DFT results

* GaN2Y (P-4m2, tetragonal): PBEsol on HSE06 bands + SOC orientation-averaged mobility of holes at 300 K 38.94 cm2/V·s, 300 K ab-plane hole mobility μh 28.87 cm2/V·s, hole drift mobility μp (∥ c, T = 300 K) 59.08 cm2/V·s
* CHfNNb (P3m1, trigonal): PBEsol lowest zone-center optical phonon frequency (negative if imaginary) 164.8 1/cm, ρph(300 K) in the ab plane 33.03 μΩ cm, phonon resistivity ρph parallel to c at T = 300 K 15.54 μΩ cm, electron-phonon coupling constant λ 0.291, electron mean free path at 300 K 12.85 nm